TiTa2 [I4/mmm] | r²SCAN | density of states N(E) averaged over approximately EF ± 0.2 eV: 1.780 states/eV per atom | Fermi-surface average of vF: 3.369 10⁵ m/s
hafnium lead carbide MAX phase | HSE12s | density of states N(E) averaged over approximately EF ± 0.2 eV: 0.326 states/eV per atom
tetragonal ordered Ta0.8Nb0.2C [#87], (001) surface, 6.7 Å film | r²SCAN | density of states N(E) averaged over approximately EF ± 0.2 eV: 0.313 states/eV per atom
tetragonal Sn2Mg2Ba [#129], (100) surface, 4.9 Å film | r²SCAN+rVV10 (remark: doubtful) | density of states N(E) averaged over approximately EF ± 0.2 eV: 0.399 states/eV per atom
monoclinic IrFe2 [#12] | HSE06 | density of states N(E) averaged over approximately EF ± 0.2 eV: 0.363 states/eV per atom | electron spin polarization in an energy window around EF: -24.32 % | largest on-site spin moment: 3.310 μ_B
monoclinic InAuPd4 [#12], (100) surface, 8.4 Å film | MGGAC | density of states N(E) averaged over approximately EF ± 0.2 eV: 0.549 states/eV per atom
trigonal NiFeTe [#164], ultrathin sheet, 2 layers | r²SCAN+rVV10 | density of states N(E) averaged over approximately EF ± 0.2 eV: 0.564 states/eV per atom | electron spin polarization in an energy window around EF: -0.19 %
Sn4Au5Cu, (110)-oriented film, about 12 Å thick, with Ag for the outermost Sn | HSE06 | density of states N(E) averaged over approximately EF ± 0.2 eV: 0.363 states/eV per atom
orthorhombic NiRh4 [#71], (001) surface, 19.7 Å film | HSE06 | density of states N(E) averaged over approximately EF ± 0.2 eV: 1.038 states/eV per atom
tetragonal CuPt2Y [#139] | MS-PBEl | density of states N(E) averaged over approximately EF ± 0.2 eV: 0.313 states/eV per atom | Fermi-surface average of vF: 6.671 10⁵ m/s
hexagonal ordered Hf0.5Zr0.5N [#194] | r²SCAN-L | density of states N(E) averaged over approximately EF ± 0.2 eV: 0.071 states/eV per atom
Sc2CoSiGe [C2/m], (010) surface, 3.9 Å film | r²SCAN+rVV10 | density of states N(E) averaged over approximately EF ± 0.2 eV: 0.827 states/eV per atom
orthorhombic Rh3MnSc2 [#65] | HSEsol | density of states N(E) averaged over approximately EF ± 0.2 eV: 0.257 states/eV per atom | electron spin polarization in an energy window around EF: -6.20 % | largest on-site spin moment: 4.319 μ_B
tetragonal Au4PtY5 [#123], (101) surface, 10.4 Å film | r²SCAN | density of states N(E) averaged over approximately EF ± 0.2 eV: 0.663 states/eV per atom
rhombohedral GaMo2C [#160], (11-20) surface, 6.0 Å film | HSE12 | density of states N(E) averaged over approximately EF ± 0.2 eV: 0.468 states/eV per atom
hexagonal PdRhAs [#189], (10-10) surface, 11.1 Å film | mBEEF | density of states N(E) averaged over approximately EF ± 0.2 eV: 0.375 states/eV per atom
Sc4Ru3Co [I4/mmm], (100) surface, 6.7 Å film | HSE06 | density of states N(E) averaged over approximately EF ± 0.2 eV: 0.373 states/eV per atom | electron spin polarization in an energy window around EF: 1.80 % | largest on-site spin moment: 1.806 μ_B
CrTa3, (110)-oriented film, about 9 Å thick | vdW-DF-cx | density of states N(E) averaged over approximately EF ± 0.2 eV: 1.030 states/eV per atom
Pd6Au5Al [Immm], (001) surface, 12.4 Å film | GGA-PBEsol | density of states N(E) averaged over approximately EF ± 0.2 eV: 0.484 states/eV per atom
2H-vanadium disulfide [#194] | LDA | density of states N(E) averaged over approximately EF ± 0.2 eV: 1.021 states/eV per atom | largest on-site spin moment: 0.000 μ_B
Mo4W5, (100)-oriented film, about 9 Å thick, with Ru for the outermost W | HSE06 | density of states N(E) averaged over approximately EF ± 0.2 eV: 0.558 states/eV per atom
tetragonal Mn5Nb4Zr [#123], (101) surface, 11.9 Å film | GGA-PBEsol | density of states N(E) averaged over approximately EF ± 0.2 eV: 0.618 states/eV per atom | electron spin polarization in an energy window around EF: -0.87 % | largest on-site spin moment: 3.607 μ_B
tetragonal Ag3Te [#139], (100) surface, 8.5 Å film | GGA-PBEsol | density of states N(E) averaged over approximately EF ± 0.2 eV: 0.135 states/eV per atom
tetragonal ZnRh2Ir [#139], (100) surface, 5.7 Å film | GGA-PBEsol | density of states N(E) averaged over approximately EF ± 0.2 eV: 1.459 states/eV per atom
tetragonal Ni5Sc4Ca [#123], (110) surface, 9.0 Å film | HSE06 | density of states N(E) averaged over approximately EF ± 0.2 eV: 0.494 states/eV per atom
hexagonal Ti2NSb [#194] | HSE06 | density of states N(E) averaged over approximately EF ± 0.2 eV: 0.360 states/eV per atom
tetragonal Ga2CuHf2 [#127] | HSE06 (remark: doubtful) | density of states N(E) averaged over approximately EF ± 0.2 eV: 0.258 states/eV per atom
Cu2RhMg3, (110)-oriented film, about 9 Å thick, with In for the outermost Mg | GGA-PBEsol (remark: doubtful) | density of states N(E) averaged over approximately EF ± 0.2 eV: 0.371 states/eV per atom
In4Eu, (110)-oriented film, about 9 Å thick, with Tl for the outermost In | HISS | density of states N(E) averaged over approximately EF ± 0.2 eV: 0.289 states/eV per atom | largest on-site spin moment: 7.021 μ_B
tetragonal GaPdRuZr [#119] | GGA-PBEsol | density of states N(E) averaged over approximately EF ± 0.2 eV: 0.301 states/eV per atom | Fermi-surface average of vF: 6.351 10⁵ m/s | arithmetic mean of the Voigt and Reuss shear moduli: 65.27 GPa | Young's modulus (Voigt–Reuss–Hill average): 175.7 GPa | elastic stiffness c11: 236.5 GPa | elastic stiffness c12: 168.5 GPa
tetragonal Zn2ZrMg [#123], (110) surface, 8.7 Å film | LDA | density of states N(E) averaged over approximately EF ± 0.2 eV: 0.669 states/eV per atom
TaRu2Ge, (100) film, about 8 Å thick (on the ordered crystal's own axes), with Os for the outermost Ru | HSE06 | density of states N(E) averaged over approximately EF ± 0.2 eV: 0.467 states/eV per atom